{"formula": "initially bare β-Si3N4(10-10), then modified (added HF: 6.8 per nm²)", "case": "recoil ejection of NH3 from the surface, non-covalently held NH3, kicked as one body along the outward surface normal, N depth 0.69 Å from the topmost atom, 1.32 nm² cell, 0 K", "xc": "HSE06 on r²SCAN geometries", "remark": "not checked against measurements", "neutral NH3 removal energy at frozen geometry [eV]": 0.47}
{"formula": "pristine Al(110) after an uptake of 8.9 Cl atoms nm⁻²", "case": "recoil ejection of AlCl2 from the surface, surface-normal impulse toward the vacuum on all of AlCl2, linked to the slab by 2 Al–Cl bonds, its Al located 1.66 Å below the uppermost atom, 0.90 nm² cell at 0 K", "xc": "r²SCAN+rVV10 on r²SCAN geometries", "remark": "the same calculation in r2SCAN missed its lab check on differences between elements' cohesive energies", "neutral AlCl2 removal energy at frozen geometry [eV]": 4.17}
{"formula": "TiN(111), with a full layer of O in the places of the next N", "case": "recoil ejection of N from the surface, kick along the outward normal to the N atom, which has 6 N-Ti bonds to the surface and lies 2.18 Å below the highest atom, 0.93 nm² cell at 0 K", "xc": "RPBE on r²SCAN geometries", "remark": "not checked against measurements", "energy required to fully detach neutral N without re-optimisation of any atomic positions [eV]": 7.43}
{"formula": "fluorinated monoclinic ZrO2(-111), with 18.0 F per nm²", "case": "recoil ejection of F from the surface, kick 25° from the outward normal at a random open azimuth to the F atom, which has 1 F-Zr bond to the surface and is outermost, 1.33 nm² cell at 0 K", "xc": "RPBE on r²SCAN geometries", "remark": "not checked against measurements", "energy required to fully detach neutral F without re-optimisation of any atomic positions [eV]": 6.31}